Calculated properties

Crystal  Symmetry  System  Method  Remark  Result
amorphous indium gallium zinc oxide with an atomic ratio of In:Ga:Zn = 1:2:1  -  Zn atom (bonded to 4 O; 3.72 Å from the defect) at interstitial H (charge -1; as a hydroxyl; nearest metals Zn at 2.3 Å, Ga at 2.6 Å, In at 2.7 Å, In at 2.7 Å and In at 2.8 Å)  r2SCAN  such values missed their lab check; a learned potential made the glass; metals trap two of the electrons, and in HSE06 such forms are almost never as stable as charge +1; includes a lasting rearrangement of the glass  quadrupole coupling C_Q of ⁶⁷Zn 17.1 MHz; field-gradient asymmetry η 0.65
adsorbed Ni atom on suspended monolayer GeS with the puckered, black-phosphorus-like structure  -  -  dielectric-dependent range-separated hybrid r2SCAN  an unsure charge correction; such values missed their lab check  transition level above valence band (-1/-2) 2.90 eV; transition level below conduction band (-1/-2) 0.56 eV; transition level relative to the vacuum level (-1/-2) -3.25 eV
Ge(100)-(2×1):H (one H on each dimer atom) with 0.8 H per nm² replaced by Br  -  reaction H(surface) + HBr(g) → Br(surface) + H2(g), simulation cell with a 1.28 nm² cross-section parallel to the surface  RPBE//r2SCAN+rVV10  r2SCAN+rVV10 missed its lab check on metals  mean reaction energy (from zero up to this coverage) -0.73 eV
layer-doped Pca21 HfO₂ (La cation fraction 12.5%, adjacent cation planes parallel to the ab plane filled in succession, charge compensated by vacancies on 3.12% of the O sublattice)  -  σ = 0, Hf₂₈La₄O₆₂ cell, lowest unconstrained +P → −P path found for 32 f.u.  HSE06 on r2SCAN+rVV10 geometries  the polar phase is strongly distorted  computed band gap (at the transition state) 4.79 eV
In₂O₃ in the amorphous state  -  In atom (neighbours O at 2.10, 2.11, 2.12 and 2.16 Å; H at 1.99 Å; nearest metal In at 3.09 Å; 1.99 Å from the defect) at an O vacancy holding two H (charge 0; as two H on metals; the missing O was bonded to 4 In; nearest metals In at 2.0 Å, In at 2.2 Å, In at 2.3 Å, In at 2.4 Å and In at 3.3 Å)  LAK on r2SCAN geometries  such values missed their lab check, which had only other elements; a learned potential made the glass  quadrupole coupling C_Q of ¹¹⁵In -148 MHz; field-gradient asymmetry η 0.12
Mo(110) with no preadsorbed species  -  band of the C-H stretch of CH3 bonded to Mo and Si (the 2nd highest in wavenumber of 3 such; one mode per cell) at the reacting site before the step F* + SiMe3* → SiMe3F (earlier: SiMe3F dissociates at its bond to F), cell covering 1.1 square nanometres  r2SCAN+rVV10  such values missed their lab check in r2SCAN+rVV10  harmonic wavenumber 2672 cm-1; anharmonic wavenumber (Morse estimate) 2541 cm-1; harmonic wavenumber with D in place of H 1950 cm-1
Cu(CF3C(O)CC(CF3)O)(cod) adsorbed on Al/Cu-terminated η2-CuAl(001) (axes b < c < a)  -  cod: 1,5-cyclooctadiene  rev-vdW-DF2  some starts fell apart, so it may be short-lived  shortest bond from adsorbate Cu to surface Al 2.45 Å; shortest bond from adsorbate Cu to surface Cu 2.50 Å; shortest bond from adsorbate C to surface Al 2.08 Å; shortest bond from adsorbate O to surface Al 1.81 Å; longest C-C bond length within the adsorbate 1.55 Å; longest Cu-C bond length within the adsorbate 2.19 Å
initially bare Ag(111), after adsorbing 10.4 N per nm²  -  reaction NH3(g) → N(surface) + 3/2 H2(g), 0.86 nm² cell  rev-vdW-DF2//r2SCAN+rVV10  r2SCAN+rVV10 missed its lab check; a rebuilt layer, which a real surface needn't reach  mean reaction energy (from zero up to this coverage) 3.38 eV
hydroxylated (1̄11) face of monoclinic-phase ZrO₂ bearing 4.5 bridging OH groups per square nanometer  -  Si atom (bonded to 3 O and C) of intact adsorbed (3-aminopropyl)triethoxysilane, surface concentration Γ = 0.75 nm⁻²  r2SCAN ΔSCF on r2SCAN+rVV10 geometries  its lab check passed, but had no case like this; a bond of the surface opens  core-level Si 2p3/2 binding energy (from the vacuum level of the adsorbate-free surface, calibrated to one measured line) 107.09 eV
V_O near the a-HfO₂/a-Al₂O₃ interface  -  z = 0.9 Å into amorphous HfO₂, with z = 0 at interface 1  HISS  one site in one model; shallow levels aren't counted; the defect moves or rebonds away from this site; a lower structure may be missing  stable charge with the Fermi level at the VBM of amorphous HfO2 2 e; stable charge with the Fermi level at the CBM of amorphous HfO2 0.00 e
rhodium metal  Fm3̄m  decohesion at a (111) layer of lead atoms substituting for rhodium, 1 Pb per 4 primitive in-plane unit cells (planar density 4.0 × 10¹⁴ cm⁻²), electrically neutral cell, fracture plane between layers initially 2.19 Å apart  PBEsol on rescaled r2SCAN geometries  not checked against measurements; may be of another magnetic state  relaxed work of separation (both faces together) 3.40 J/m²
bare Co(0001) facet  -  reaction SiH2Cl* → SiH2* + Cl* (further dissociation; following SiH2Cl2 → SiH2Cl* + Cl*; the grafted Si is bonded to three Co of the surface), cell cross-section 0.84 nm² parallel to the surface  r2SCAN+rVV10  not checked against measurements  reaction energy -0.31 eV
amorphous indium gallium zinc oxide with an atomic ratio of In:Ga:Zn = 1:3:2  -  O atom (bonded to 2 Ga and 2 Zn; 3.09 Å from the defect) at interstitial H (charge -1; as H on metal; nearest metals Zn at 1.7 Å, Zn at 1.7 Å, Ga at 2.6 Å, Ga at 3.0 Å and Zn at 3.6 Å)  r2SCAN  not checked against measurements; a learned potential made the glass; usually not the lowest form at this charge; without the cell's charged background, about 0.2 eV higher per unit of positive charge; with the core hole its sign may differ  initial-state O 1s binding-energy shift (relative to its element's mean in the defect-free film) 0.57 eV; initial-state O 1s binding-energy shift (relative to the same atom without the defect) -0.06 eV
AlN:Bi (P63mc, [Bi] = 1.3×10²¹ cm⁻³, 2.78% of N sites)  -  neutral dopants on a regular lattice, r2SCAN cell of the dopant-free crystal, SOC off  LAK on r2SCAN geometries  not checked against measurements  computed mean energy of the impurity band in the gap (above the valence band edge) 2.07 eV; computed bottom of the impurity band in the gap (above the valence band edge) 1.83 eV; computed top of the impurity band in the gap (above the valence band edge) 2.46 eV; filling of the impurity band in the gap 100 %; share on Bi of the impurity band in the gap 45 %; share on Bi's neighbors of the impurity band in the gap 14 %
4H-silicon carbide  -  substitutional phosphorus on the silicon site adjacent to substitutional titanium on the silicon site, 4H polytype, charge 0, spin 1/2, on the quasi-cubic site of Si and the quasi-cubic site of Si, about C1 symmetry, nucleus: Si with 4 C at 1.85 to 1.91 Å, 3.17 Å from the atom with the most spin  DD-PBE0 on HSE06 geometries  the isotropic part lacks core polarization  isotropic ²⁹Si hyperfine coupling a -31.1 MHz; axial ²⁹Si hyperfine coupling b (A∥ = a + 2b) -1.18 MHz
post-reaction complex of the abstraction Ti(CH₃)Cl₃ + NH₂ → Ti(CH₂)Cl₃ + NH₃ in the gas phase  -  spin-1/2 state  ωB97X-D3(BJ)  -  C-H distance (bond that the reaction breaks) 2.92 Å; C-H Mayer bond order (bond that the reaction breaks) 0.00; N-H distance (bond that the reaction forms) 1.02 Å; N-H Mayer bond order (bond that the reaction forms) 0.97
amorphous In-Ga-Zn oxide (In:Ga:Zn = 2:1:3)  -  O atom (bonded to 2 In and 2 Zn; 4.00 Å from the defect) at an O vacancy holding one H (charge -1; as H on metal; the missing O was bonded to 2 In, 1 Ga and 1 Zn; nearest metals In at 1.8 Å, In at 2.2 Å, Ga at 2.4 Å, Zn at 2.8 Å and Zn at 3.4 Å)  LAK on r2SCAN geometries  such values missed their lab check; a learned potential made the glass; it may ionize in a larger cell; metals trap two of the electrons, and in HSE06 such forms are almost never as stable as charge +1; includes a lasting rearrangement of the glass  quadrupole coupling C_Q of ¹⁷O 3.54 MHz
amorphous Ga-Zn mixed oxide with a molar Ga-to-Zn ratio of 1:2  -  O atom (bonded to 1 Ga and 2 Zn; 2.95 Å from the defect) at interstitial H (charge -1; as H on metal; nearest metals Ga at 1.7 Å, Zn at 1.7 Å, Ga at 2.6 Å, Zn at 2.9 Å and Zn at 3.3 Å)  HSE06 on r2SCAN geometries  such values missed their lab check; a learned potential made the glass; usually not the lowest form at this charge  quadrupole coupling C_Q of ¹⁷O 2.73 MHz
HZO  Pc  substitutional magnesium on the hafnium site adjacent to substitutional tungsten on the hafnium site, polar orthorhombic phase, Hf and Zr in alternate (001) planes, charge -2, spin 1, about C1 symmetry, nucleus: Zr with 7 O at 2.03 to 2.26 Å, 3.4 Å from the atom with the most spin  DD-PBE0 on HSE06 geometries  hardly checked against measurements for such a metal; the isotropic part is numerically unsure by about 3 MHz; the isotropic part lacks core polarization  isotropic ⁹¹Zr hyperfine coupling a -8.38 MHz
Si(100)-(2×1), with one OH and one H on each dimer, and every OH on the same side of the row  -  band of the Si-O stretch of OH bonded to Si (mixed with the motion of the slab's own bonds; 4 modes per cell), 1.2 nm² cell  r2SCAN+rVV10  not checked against measurements  infrared intensity (per cell, field normal to the surface) 260 km/mol
alpha-quartz silicon dioxide  P3₂21  substitutional sulfur on the oxygen site adjacent to a silicon vacancy, charge 0, C1 symmetry, atom: the defect's S, with 2 O and 1 Si as neighbours  r2SCAN  the defect's name may not fit its relaxed structure  on-site force constant (stiffest axis, with all other atoms held) 33.0 eV/Å²; on-site force constant (middle axis, with all other atoms held) 31.1 eV/Å²; on-site force constant (softest axis, with all other atoms held) 16.0 eV/Å²
rutile stannic oxide  P4₂/mnm  substitutional bismuth on the tin site, μ_tot(q = +1) = 0 μB, μ_tot(q = 0) = 1 μB  r2SCAN  such barriers missed their lab check, and real ones can be far lower  classical capture barrier from the configuration-coordinate curves (hole capture at charge 0) 0.14 eV
bare (111)-oriented aluminum surface  -  F atom (bonded to Al of the surface; one of 2 alike) of reacted MoF6 (split into F4Mo (on Al) and 2 × F (on Al)), surface concentration Γ = 0.91 nm⁻²  r2SCAN+rVV10  other products may be lower  bond length F-Al (to the surface) 1.68 Å; height above the adsorbate-free surface's top heavy atom 2.0 Å
reaction Rh(CH2CHCH2)(CO)2* → Rh(CH2CHCH)(CO)2* + H* on Si-terminated MnP-type RhSi(011) (axes b < a < c) precovered with 3.8 CH2CHCH2 per nm²  -  1.58 nm² of surface per periodic cell  RPBE//rev-vdW-DF2  the layer has a lower arrangement that the search missed; the barrier may be far too high, as the path may not begin at the reactant's lowest pose; the barrier may be too low, as DFT didn't follow the whole path  energy of the transition state less that on the clean surface, both relative to the gas 1.90 eV